DFT results

Calculations on the initial uptake of MoOCl4 with no inhibitor on bare TiN(100) vs. a-SiO2, σ(OH) = 4.1 nm⁻² (precursor partial pressure 10 Pa) with transition-state theory on r2SCAN+rVV10 (no better than guessing on published processes) (remark: this method missed its lab check on sticking probabilities; first steps on ideal surfaces, not a film's selectivity; one patch of a glass that a learned potential made; the slab has a lower form; this approach missed its lab check on selectivity; uptake on TiN(100) may be too high) yield a log10 of the uptake rate on TiN(100) over that on SiO2 (250 °C) of 1.2, a log10 of the uptake rate on TiN(100) over that on SiO2 (400 °C) of 1.8 and a log10 of the uptake rate on TiN(100) over that on SiO2 (550 °C) of 2.3.